Ti2Ge(101) slab [P4/nmm, no. 129], 9.7 Å film by PBEsol => D(E) averaged from about 0.2 eV below to about 0.2 eV above EF 1.326 states/eV per atom
Cu4Ag5(010) slab [Fmm2, no. 42], 11.8 Å film by LDA => D(E) averaged from about 0.2 eV below to about 0.2 eV above EF 0.322 states/eV per atom
Zn3NiPt [C2/c, no. 15] by SG4 => D(E) averaged from about 0.2 eV below to about 0.2 eV above EF 0.301 states/eV per atom
Al3RhSc3Si2 [P-62m, no. 189] by r2SCAN+rVV10 => D(E) averaged from about 0.2 eV below to about 0.2 eV above EF 0.322 states/eV per atom
Sc4Pt2AuAg [R-3m] by LDA => D(E) averaged from about 0.2 eV below to about 0.2 eV above EF 0.747 states/eV per atom
Ti2MgC(11-20) slab [R3m, no. 160], 9.2 Å film by PBEsol => D(E) averaged from about 0.2 eV below to about 0.2 eV above EF 0.788 states/eV per atom
HgGeSb2 [I-42d, no. 122] by LDA => D(E) averaged from about 0.2 eV below to about 0.2 eV above EF 0.086 states/eV per atom
ordered Sr0.5Ca0.5Si2(100) slab [I-4m2, no. 119], 8.6 Å film by LDA => D(E) averaged from about 0.2 eV below to about 0.2 eV above EF 0.336 states/eV per atom
VP4 [C2/c] by LDA => D(E) averaged from about 0.2 eV below to about 0.2 eV above EF 0.476 states/eV per atom
PdCoSi4(11-20) slab [R-3m, no. 166], 3.9 Å film by GAM => D(E) averaged from about 0.2 eV below to about 0.2 eV above EF 0.455 states/eV per atom
In5Ag4(100) slab [C2/m, no. 12], 15.0 Å film by HSE06 (remark: doubtful) => D(E) averaged from about 0.2 eV below to about 0.2 eV above EF 0.358 states/eV per atom
Ir2EuSi2(100) slab [I4/mmm, no. 139], 6.1 Å film by PBEsol => D(E) averaged from about 0.2 eV below to about 0.2 eV above EF 1.138 states/eV per atom, spin polarisation of the electronic states near the Fermi level 60.95 %, largest local magnetic moment (spin contribution) 6.786 Bohr magnetons
AlW2V3 [P4/mmm, no. 123] by r2SCAN+D3(BJ) => D(E) averaged from about 0.2 eV below to about 0.2 eV above EF 0.708 states/eV per atom
Ta6Mo [R-3] by HISS => D(E) averaged from about 0.2 eV below to about 0.2 eV above EF 0.847 states/eV per atom
AuCu3-type Tl3Y [Pm-3m, no. 221] by HSE06 => D(E) averaged from about 0.2 eV below to about 0.2 eV above EF 0.406 states/eV per atom, average vF 8.064 10⁵ m/s
SnInZn2Ba [P4/nmm, no. 129] by vdW-DF-C09 => D(E) averaged from about 0.2 eV below to about 0.2 eV above EF 0.340 states/eV per atom